| Compound | Space group | Functional | Result |
|---|---|---|---|
| lanthanum copper germanide La₅Cu₂Ge | I4/mcm, No. 140 | r2SCAN meta-GGA | average Bader volume of La 27.2 Å3; average Bader volume of Cu 25.3 Å3; average Bader volume of Ge 34.8 Å3 |
| Ta-Nb-Pt compound TaNb₄Pt | P2₁/m, No. 11 | r2SCAN meta-GGA | average Bader volume of Ta 17.5 Å3; average Bader volume of Nb 16.3 Å3; average Bader volume of Pt 21.5 Å3 |
| Tb2Fe17N3 | R-3m | r2SCAN meta-GGA | average Bader volume of Tb 15.7 Å3; average Bader volume of Fe 12.5 Å3; average Bader volume of N 10.1 Å3 |
| BaCaCu2Ga2 | P-3m1 | r2SCAN meta-GGA | average Bader volume of Ba 29.7 Å3; average Bader volume of Ca 13.2 Å3; average Bader volume of Cu 22.6 Å3; average Bader volume of Ga 25.5 Å3 |